Calculated properties

Compound, Symmetry, Method, Result
LaB3O6, C2/c, DFT-r2SCAN, bulk elastic modulus 128 GPa
tetragonal Mn3Cu2As3, I4/mmm, DFT-r2SCAN, density 6.64 g/cm^3; energy above the convex hull of competing phases 55 meV/atom; E_coh 3.54 eV atom⁻¹; density of states at the Fermi level 0.19 per eV per atom
tetragonal SrPb4Te5, I4/m, DD-RSH-CAM with spin-orbit coupling, calculated lowest direct band-to-band transition energy minus band gap in DD-RSH-CAM 0.04 eV
orthorhombic Ta8WOsSb2, Pmm2, r²SCAN+rVV10, density 16.29 g/cm^3; density of states at the Fermi level 0.606 per eV per atom